PET-OMat-S+D3(BJ) (machine-learned potential) predicts that GaAlPSb (Pmm2) (+1% biaxial strain in the (010) plane) has an average volume per atom of 24.6 Å³/atom.